Simulation summary

* AuAgSb2 (space group P-3m1): r2SCAN meta-GGA formation energy from the elements 0.05 eV/atom
* HfZnF6 (space group R-3): DD-r²SCANH with spin-orbit coupling calculated band gap 12.31 eV
* BeLiB (space group P21/m): r2SCAN meta-GGA volume per atom 10.7 Å³ per atom
* orthorhombic bismuth titanate (space group Aea2): r2SCAN meta-GGA calculated direct band gap 2.99 eV
* monoclinic sodium antimony disulfide: r2SCAN meta-GGA ε_elec from r2SCAN 6.54
* IrBaSb (space group P213): r2SCAN meta-GGA total magnetic moment per atom 0.00 μ_B/atom
* BiLi3S3 (space group P21/m): HSE06 hybrid DFT calculated band gap 1.25 eV
* TaO2(OCN) (space group Pc): rev-vdW-DF2 total magnetic moment per atom 0.00 μ_B/atom
* Ti3B4H (space group R-3m): r2SCAN meta-GGA volume per atom 8.8 Å³ per atom
* AlYBr6 (space group R3): r²SCAN+rVV10 maximum zone-center phonon frequency without the nonanalytic correction 302 cm^-1, phonon frequency ω of the strongest Raman-active mode with 120 < ω < 400 cm⁻¹ 168 cm^-1, dS/dΩ of the strongest Raman line within 120–400 cm⁻¹ 267.7 10⁻⁹ per cm and steradian, Raman efficiency summed over all non-longitudinal modes between 120 and 400 cm⁻¹ 339.9 10⁻⁹ per cm and steradian, integrated intensity of the strongest Raman peak between 120 and 400 cm⁻¹ relative to the whole spectrum 62 %
* PtBaSb (space group P-6m2): r2SCAN meta-GGA optical transmission window width above the lowest-energy plasmon 0.00 eV, spectral width of the hyperbolic region 0.34 eV, C* value in CIELAB colour space 16, L* value 76, a* (+ red, − green) -3, b* component in CIE L*a*b* color space 16
* Pb2PaO4Cl (space group P4/mmm): r2SCAN meta-GGA static relative permittivity 29.4